Simulation summary

TM predicts that ZrS in P4/nmm, no. 129 has a density of states within about 0.4 eV of the Fermi energy of 0.600 states/eV per atom.
LDA gives Pb on a lattice site (Pb_Mg) in hcp Mg in P6_3/mmc, no. 194 (1 out of 36) a density of states within about 0.4 eV of the Fermi energy of 0.337 states/eV per atom.
PET-OMat-S (machine-learned potential) predicts that a neutral Al vacancy (V_Al) (site 2 of 3) in In2GaAl3P6 in P3m1, no. 156 (36-atom supercell, referenced to the pure elements) has a ΔE_f of 4.6 eV.
r²SCAN predicts that Cd3ZnSSe3 in Pm, no. 6 has a lattice constant a of 6.891 Å, a unit-cell parameter b of 4.170 Å and a c-axis length of 7.320 Å.